Q: What does DFT (r2SCAN) give for a Ga atom (bonded to 4 O; 3.22 Å from the defect) at an O vacancy (charge 0; the missing O was bonded to 2 Ga and 1 Zn; nearest metals Zn at 1.4 Å, Ga at 1.6 Å, Ga at 2.6 Å, Ga at 3.2 Å and Zn at 3.5 Å) in non-crystalline InGaZnO4 formed by cooling at 3 kelvin per picosecond (remark: such values missed their lab check; a learned potential made the glass; the sign means little, as η is near 1)?
A: The quadrupole coupling C_Q of ⁷¹Ga is 13.3 MHz and the field-gradient asymmetry η is 0.93.

Q: What does DFT (r2SCAN) give for Pca2_1 Hf0.5Zr0.5O2:Nb with 12.5% Nb and 3.12% charge-compensating vacancies, both on the cation sublattice (zero stress, single Zr14Hf13Nb4O64 SQS, lowest-energy unconstrained switching path found, 32 f.u. reversed) (remark: not checked against measurements)?
A: The switching barrier is 38.0 meV per formula unit.

Q: What does transition-state theory on CCSD(T)//PBE0-D3(BJ) give for the gas-phase reaction Zr(OMe)3(OtBu) → Zr(OH)(OMe)3 + Me2C=CH2 (remark: not checked against measurements)?
A: The log10 of the high-pressure rate constant in s⁻¹ (200 °C) is -15.7, the log10 of the high-pressure rate constant in s⁻¹ (300 °C) is -10.6 and the log10 of the high-pressure rate constant in s⁻¹ (400 °C) is -6.9.

Task: estimate the RPBE//r²SCAN+rVV10 result for the reaction Hf* + 4 F* + SiI4(g) → Hf vacancy + HfF3I(g) + SiFI3(g) at a top Hf atom (originally bonded to 5 F and 1 O) on amorphous HfO2 (6.7 F nm⁻²) (cell area 1.19 nm²) (remark: r2SCAN+rVV10 missed its lab check on which materials etch; one patch of a glass that a learned potential made; the surface is metastable, as it has a lower form).
Answer: overall reaction energy per atom removed 1.38 eV

Q: What does r²SCAN+rVV10//rev-vdW-DF2 give for Ti(N(CH3)2)2(NH2)Cl2 adsorbed on N/Ti-terminated TiN(100) (remark: the same calculation in rev-vdW-DF2 missed its lab check)?
A: The formation energy (against Ti(s), CH4(g), NH3(g), HCl(g) and H2(g)) is -4.49 eV.

Task: estimate the harmonic transition-state theory on r²SCAN+rVV10//rev-vdW-DF2 result for the dissociation of adsorbed CH2OH into adsorbed HCHO and H on Mo/N-terminated β-Mo2N(001) (remark: the same calculation in rev-vdW-DF2 missed its lab check on barriers; the program warned about an electronic state).
Answer: log10 of the forward rate constant in s⁻¹ (200 °C) 7.4, log10 of the forward rate constant in s⁻¹ (300 °C) 8.3 and log10 of the forward rate constant in s⁻¹ (400 °C) 9.0

Q: What does hybrid DFT (HSE06) give for an amorphous Al2O3/Si3N4 bilayer with both layers amorphous (interface #1) (remark: one small model of the interface; this method missed its lab check)?
A: The valence band offset (VBM of amorphous Si3N4 less that of amorphous Al2O3) is 2.63 eV and the conduction band offset (CBM of amorphous Al2O3 less that of amorphous Si3N4) is -1.64 eV.

Q: What does PBEsol ΔSCF on r²SCAN geometries give for a Sb dopant on a Ga site (SbGa) in CuAu-I ordered In0.5Ga0.5As [P-4m2] (In and Ga in alternate (001) planes (the real alloy is mostly random), charge +2, atom: As with 1 Ga at 2.53 Å, 1 Sb at 2.63 Å and 2 In at 2.67 Å, 2.6 Å from the defect) (remark: such values missed their lab check; one k-point can split like atoms by about 0.3 eV; less sure, as charge may have moved towards the hole)?
A: The core-level As 3d binding-energy shift (relative to the perfect crystal) is 0.81 eV.

Q: What does ωB97M-V//ωB97X-D3(BJ) give for gaseous Mo(SiH3O)2Cl2 (remark: the singlet is spin-contaminated, so the true gap may be twice this)?
A: The energy of the singlet relative to the triplet is 34.1 kJ/mol.

Task: estimate the DFT (r2SCAN) result for a substitutional Al atom next to a substitutional B atom (AlC–BC) in diamond (C) (ground-state configuration in each charge state).
Answer: lowest principal value of the elastic dipole (positive if it expands the crystal) (charge +1, Fermi level at the valence band top) 21.4 eV, middle principal value of the elastic dipole (positive if it expands the crystal) (charge +1, Fermi level at the valence band top) 31.0 eV and highest principal value of the elastic dipole (positive if it expands the crystal) (charge +1, Fermi level at the valence band top) 38.6 eV

Task: estimate the PBEsol ΔSCF on r²SCAN+rVV10 geometries result for an N atom (bonded to 2 H and C, and to Ru of the surface) of intact adsorbed aniline on clean Ru(0001) surface (adsorbate coverage of 0.99 per nm²) (remark: not checked against measurements).
Answer: core-level N 1s binding-energy shift (relative to N bonded to 2 H and C in gaseous aniline, after adding the adsorbate-free surface's work function) 0.39 eV

Q: What does ωB97M-V/SMD//B3LYP-D4 with 12 explicit outer waters plus a DLPNO-CCSD(T) correction found without them give for the aqueous equilibrium [GeCl2(OH)2(H2O)] + Cl⁻ + H⁺ ⇌ [GeCl3(OH)] + 2 H2O (remark: not checked against measurements, and ωB97M-V/SMD's mean absolute error on binding constants is 1.8 log units; a structure keeps a stray imaginary mode)?
A: The log10 of the equilibrium constant at 25 °C is -4.4.

Task: estimate the HSE06 on r²SCAN geometries result for the recoil ejection of Si(NH2) from the surface of restructured a-Si3N4 with NH2 and NH (1.16 nm² cell, 0 K, initial velocity along the outward normal given to the whole Si(NH2) unit, which is anchored by 3 Si-N bonds and whose Si sits 2.25 Å below the top atom) (remark: not checked against measurements; a learned potential made the glass).
Answer: frozen-atom removal energy (to take neutral Si(NH2) far away with every atom frozen) 12.44 eV

Task: estimate the rev-vdW-DF2//r²SCAN+rVV10 result for the removal of one surface atom as SiCl2(g) on Cl-covered Si(100) at 8.5 Cl atoms/nm², starting from the clean p(2×2) buckled-dimer surface (cell area 1.18 nm²) (remark: not checked against measurements; a rebuilt layer, which a real surface needn't reach; an upper bound).
Answer: removal energy (at the easiest site found, with any ligands taken from the surface) 1.52 eV

Task: estimate the ωB97M-V/SMD//B3LYP-D4 result for the aqueous cleavage of the Si-O bond of SiH(OSiH3)2-OSiH3 (a cluster model of hydrogen silsesquioxane) by acid hydrolysis with H3O⁺ (3 further explicit waters, etchant at 1 mol/L, associative path) (remark: this method missed its lab check; the change with temperature is unreliable; probably too high, as the hydronium must stay beside the bond).
Answer: Gibbs energy barrier at 80 °C (largest rise from the reactants or any minimum reached first) 101.7 kJ/mol, log10 of the Eyring rate per bond in s⁻¹ (80 °C, 1 mol/L of etchant) -2.2, Gibbs energy barrier at 160 °C (largest rise from the reactants or any minimum reached first) 118.6 kJ/mol and log10 of the Eyring rate per bond in s⁻¹ (160 °C, 1 mol/L of etchant) -1.3

Task: estimate the HSE06+rVV10 on r²SCAN+rVV10 geometries result for one Sb atom on suspended single-layer 1H-WSe2 containing one W vacancy (remark: not checked against measurements; a trap on the path costs more to leave; from below, a trap on the path costs more to leave; assumes that the spin changes freely; leaving the opening costs more).
Answer: barrier to pass through the sheet from where it lands (from above) 1.13 eV and barrier to pass through the sheet from where it lands (from below) 1.13 eV